{"formula": "LuTa₃O₉", "sg": "P2₁/m, No. 11", "xc": "hybrid DFT (HSE06)", "calculated minimum direct energy gap [eV]": 5.11, "calculated SOC-corrected band gap [eV]": 4.93}
{"formula": "La₃Te₂S", "sg": "P3̄m1, No. 164", "xc": "r2SCAN+rVV10", "volumetric mass density [g cm⁻³]": 6.34, "ΔE vs. competing phases [meV/atom]": 22, "cohesive energy (E_coh) [eV/atom]": 5.49, "D(E_F) [per eV per atom]": 0.66}